First-principles data

At the SCAN+rVV10 level, La6RuTe5 (space group C2/m, monoclinic) shows a calculated band gap of 0.00 eV.
At the N12 level, the (101) surface plane of PtAuSn4 (space group P4/mmm, tetragonal) (film thickness 11.4 Å) shows a calculated band gap of 0.00 eV.
At the HISS+SOC level, YFeRuAsP (space group C2, monoclinic) shows a calculated band gap of 0.00 eV.
At the r²SCAN+SOC level, the (110) surface plane of ScSeS (space group P-1, triclinic) (film thickness 11.5 Å) shows a calculated band gap of 1.57 eV.
According to BEEF-vdW, the (11-20) surface of Hg2Zn3Se2Te3 (space group R3m) (4.3 Å film) has a calculated band gap of 1.66 eV.
According to HISS, Ta5WRu6 (space group Immm, orthorhombic) has a calculated band gap of 0.00 eV.
According to DFT-HSE06, the (001) surface of HfZrCuSi4 (space group Cmcm) (5.5 Å film) has a calculated band gap of 0.00 eV.
At the DFT (LDA) level, a (11-20) film of LaHg2 (about 8 Å thick) shows a calculated band gap of 0.00 eV.
According to HSEsol+SOC, the (10-10) surface plane of Ta2AlC MAX phase (film thickness 13.3 Å) has a calculated band gap of 0.00 eV. Measurements on bulk Ta2AlC (211 MAX phase, P63/mmc) find a band gap of 0 eV (a metal, no gap).
At the DFT-HSE06 level, the (100) surface plane of TiNiGe2 (space group P4/nmm, tetragonal) (film thickness 7.4 Å) shows a calculated band gap of 0.00 eV.
At the SOGGA level, the (001) surface plane of ordered Zr0.4Ti0.6C (space group Immm, orthorhombic) (film thickness 7.9 Å) shows a calculated band gap of 0.00 eV.
At the r²SCAN+SOC level, the (11-20) surface plane of Hf2AlN MAX phase (space group P6_3/mmc, hexagonal) (film thickness 7.9 Å) shows a calculated band gap of 0.00 eV.